First-principles data

When thermal ALD of TiSi2 on Si-terminated C54 TiSi2(111) using Ti(CH3CH(CH3)O)4 followed by SiH3Cl (doses: 10 Pa for 2 s then 100 Pa for 10 s, with 5 s purges) is calculated with a mean-field microkinetic model on r2SCAN+rVV10//rev-vdW-DF2 (worse than guessing on published processes) (remark: this model missed its lab check; the model has no sink for the precursor's carbon, so any that stays limits growth; saturation is unsure, as dense layers rebuild the surface; no growth of TiSi2, with solid SiC favoured; that may be false, as this functional puts deposition too far uphill), the net growth per cycle (GPC) of Si at 200 °C is 0.00 atoms/nm², the net growth per cycle (GPC) of Ti at 200 °C is 0.00 atoms/nm², the net growth per cycle (GPC) of Si at 300 °C is 0.00 atoms/nm², the net growth per cycle (GPC) of Ti at 300 °C is 0.00 atoms/nm², the net growth per cycle (GPC) of Si at 400 °C is 0.00 atoms/nm² and the net growth per cycle (GPC) of Ti at 400 °C is 0.00 atoms/nm².